Within r2SCAN, orthorhombic CeSi5 [Immm] is found to have a formation energy per atom of -0.18 eV/atom. Within r2SCAN, W3Al4Ge2 [C2] is found to have a formation energy per atom of -0.09 eV/atom. orthorhombic YAu4Si2 [Cmmm] was studied in r2SCAN, where its formation energy per atom equals -0.47 eV/atom. trigonal NiNF [P-3m1] was studied in r2SCAN+rVV10, where its formation energy per atom equals -1.00 eV/atom. Within r2SCAN+rVV10, triclinic C36H28N2NiO2 [P-1] is found to have a formation energy per atom of -0.06 eV/atom. Within r2SCAN, tetragonal Sr2InSn [P4/mmm] is found to have a formation energy per atom of -0.60 eV/atom. triclinic C26H34N8NiO6S2 [P-1] was studied in r2SCAN+rVV10, where its formation energy per atom equals -0.14 eV/atom. triclinic In2(N2H6)F8·2H2O [P-1] was studied in r2SCAN+rVV10, where its formation energy per atom equals -1.61 eV/atom. tetragonal YbGa2Al2 [I4/mmm] was studied in r2SCAN, where its formation energy per atom equals -0.43 eV/atom. Within r2SCAN+rVV10, rhombohedral Tl4La3CeS8 [R-3m] is found to have a formation energy per atom of -1.72 eV/atom. monoclinic CaSb3 [C2/m] was studied in r2SCAN+rVV10, where its formation energy per atom equals -0.52 eV/atom. Within r2SCAN, Ta2NbAu [P4/mmm] is found to have a formation energy per atom of -0.06 eV/atom. trigonal TiRhZn [P-3m1] was studied in r2SCAN, where its formation energy per atom equals -0.64 eV/atom. Within r2SCAN+rVV10, FrRbTe5 [Cm] is found to have a formation energy per atom of -0.64 eV/atom. Na2TaCl6 [P21/c] was studied in r2SCAN+rVV10, where its formation energy per atom equals -1.83 eV/atom. rhombohedral SrMnF6 [R-3] was studied in r2SCAN+U, where its formation energy per atom equals -3.23 eV/atom. tetragonal Ru4RhGa5 [P4/mmm] was studied in r2SCAN, where its formation energy per atom equals -0.42 eV/atom. triclinic CoPuO4(OH)2 [P-1] was studied in r2SCAN+U, where its formation energy per atom equals -1.64 eV/atom. TaWMoMn [F-43m] was studied in r2SCAN, where its formation energy per atom equals 0.01 eV/atom. Within r2SCAN+rVV10, rhombohedral LiCuSn2Cl6 [R3] is found to have a formation energy per atom of -1.24 eV/atom. Within r2SCAN, Co4Sb3As [Pmm2] is found to have a formation energy per atom of -0.03 eV/atom. Within r2SCAN, Sr2MgPd3Al4 [P-4m2] is found to have a formation energy per atom of -0.57 eV/atom. Within r2SCAN+rVV10, triclinic C8H10O4 [P-1] is found to have a formation energy per atom of -0.45 eV/atom. tetragonal Rb2AmTa2O7 [I4/mmm] was studied in r2SCAN, where its formation energy per atom equals -2.91 eV/atom.